DFT results

rhombohedral Hf$_4$ZrN$_5$ (No. 166), -1.5% biaxial strain in the (0001) plane
functional: DFT-PBEsol
density of states within about 0.2 eV of the Fermi energy: 0.310 states/eV per atom
energy relative to the unstrained structure: 8.059 meV/atom
average in-plane stress (tensile positive): -7.520 GPa

monoclinic Cd$_4$SSe$_2$Te (No. 6)
functional: DFT-PBEsol
bulk modulus K: 50 GPa